When an O atom (neighbours Ga at 1.87 Å (which has 4 O), In at 2.12 Å (4 O), In at 2.13 Å (5 O); 2.5 Å from the defect) at an O vacancy (charge +1; the missing O was bonded to 3 In and 1 Zn; nearest metals In at 1.8 Å, Zn at 1.9 Å, In at 2.5 Å, In at 2.6 Å and Ga at 3.5 Å) in InGaZnO4 in the amorphous phase is calculated with LAK on r²SCAN geometries (remark: not checked against measurements; a learned potential made the glass; this form is never the stable one in HSE06), the oxygen-17 isotropic hyperfine coupling (HFC) is -52.5 MHz, the ¹⁷O hyperfine coupling Axx (smallest-magnitude principal value) is -40.1 MHz, the principal ¹⁷O hyperfine coupling constant of intermediate magnitude is -40.8 MHz and the principal ¹⁷O hyperfine coupling constant of largest magnitude is -76.7 MHz.